DFT results

monoclinic HfO2, cobalt on the hafnium site, total magnetic moment 2 μB for q = +1 and 3 μB for q = 0, metastable configuration at q = 0 by HISS (remark: the same atoms are lower as another defect; the spin is unsure; a lower electronic state was found; the host also self-traps holes; such values missed their lab check) => vertical absorption energy for exciting a valence band electron to the defect at charge +1 2.23 eV
corundum (Al2O3), phosphorus on the aluminum site, net magnetization 0 μB (q = 0), 1 μB (q = -1) by HSE06 (remark: such energies were too low in their lab check) => vertical optical ionization energy, electron to the conduction band, initial charge state -1 4.56 eV, vertical emission energy for radiative capture of a hole by the defect in charge state -1 3.56 eV